First-principles data

Formula & Symmetry & System & Method & Remark & Result \\
\hline
SiO2 & P1 & neutral Fe interstitial, 48-atom cell & DFT (PBEsol) & - & net spin magnetisation per cell 4 μ_B; maximum spin magnetic moment on a single atom 3.220 μ_B \\
S$_5$Sn$_4$ (001) surface & No. 87 & 11.1 Å thick & vdW-DF3-opt1 & - & mean density of states in a window of roughly ±0.2 eV centred on E$_F$ 0.462 states/eV per atom \\
Co$_3$FeNi$_3$ (0001) surface & No. 176 & 10.0 Å thick & r2SCAN meta-GGA & doubtful & mean density of states in a window of roughly ±0.2 eV centred on E$_F$ 0.573 states/eV per atom; spin polarization around the Fermi energy -64.13 % \\
AlMo$_5$PtRu & No. 25 & Ag$_\text{Pt}$, 1 of 4 replaced & WC & doubtful: it includes the strain energy of another functional's geometry & substitutional energy 2.07 eV \\
Pb$_2$SeTe (110) surface & No. 10 & 11.5 Å thick & PET-OMAD-S (machine-learned potential) & - & surface energy γ 0.44 J m-2 \\
Co$_2$Hf$_3$Rh (101) surface & No. 123 & 11.9 Å thick & N12 & - & mean density of states in a window of roughly ±0.2 eV centred on E$_F$ 0.955 states/eV per atom; spin polarization around the Fermi energy -7.62 %; maximum spin magnetic moment on a single atom 1.007 μ_B \\
BaO$_3$ & No. 41 & - & DFT (PBEsol) & - & mean high-frequency relative permittivity 3.264; isotropically averaged refractive index n(λ → ∞) 1.806 \\
Hf$_3$Se$_5$Sn$_2$Te$_5$ & No. 1 & V$_\text{Hf}^{0}$ (site 3 of 3), pure-element reservoirs, 30-atom supercell & vdW-DF3-opt2 & doubtful: it includes the strain energy of another functional's geometry & defect formation enthalpy ΔH$_f$ 4.27 eV \\
Pb$_8$Se$_3$Te$_5$ & No. 25 & V$_\text{Te}^{0}$ (site 1 of 3), pure-element reservoirs, 32-atom supercell & PET-MAD-S 1.6 (machine-learned potential) & - & defect formation enthalpy ΔH$_f$ 2.23 eV \\
Ga4P3As & Pm & Si substituting for Ga (site 1 of 4), 1 in 16 & r2SCAN meta-GGA & - & a-axis lattice constant 6.692 angstrom; b 3.857 angstrom; c lattice constant 6.800 angstrom; mean dopant–neighbour distance over the 4 closest atoms 2.329 angstrom; atomic volume change ΔΩ/Ω$_0$ -0.779 % \\
Ag2AuNTe4 & P-421m & - & r2SCAN meta-GGA & - & mean density of states in a window of roughly ±0.4 eV centred on E$_F$ 0.484 states/eV per atom \\
AgSn5 & Fmmm & neutral Sn vacancy (13-fold site), 24-atom cell & DFT-LDA & - & mean density of states in a window of roughly ±0.4 eV centred on E$_F$ 0.452 states/eV per atom \\